Simulation summary

Formula & Space group & System & Functional & Theoretical band gap [eV] \\
\hline
orthorhombic ordered Sn0.5Ge0.5Se & Pmc21 & sheet, thickness 1 layer & rev-vdW-DF2 & 1.03 \\
Pb5S4Te & C2/m & - & DFT-HSE06 & 1.03 \\